DFT results

- MgZnO₂ (P2/m, #10), neutral O vacancy defect (next to 5 Mg and 1 Zn), 32-atom cell: r²SCAN average nearest-neighbor outward relaxation at the defect site -0.018 Å, largest host-atom relaxation distance 0.513 Å
- BaAu2Al3 (C2/m), (110) surface, 8.4 Å film: PET-OMat-S (machine-learned potential) surface energy per unit area 0.8 J/m^2
- zinc-blende MgSe, Ni replacing Mg, 1 in 27: r²SCAN total spin moment ms of the cell 2 μ_B, max. atomic spin moment ms 1.401 μ_B
- CaHfO₃ (R3̄, #148): HSE theoretical electronic band gap 6.7 eV
- TiAuAl (P6̄m2, #187): r²SCAN+SOC theoretical electronic band gap 0.0 eV
- Mg₅Zn₃O₈ (P3m1, #156), neutral O vacancy defect (site 1 of 8), 48-atom cell, from the pure elements: GGA-PBEsol ΔEf 4.3 eV
- LiZrRhPb (F4̄3m, #216), (1 1 0) facet, 11.5 Å film: HISS+SOC theoretical min. direct gap 0.234 eV
- ScCoGe (P6̄2m, #189), (101̄0) facet, 11.0 Å film: r²SCAN surface energy per unit area 2.1 J/m^2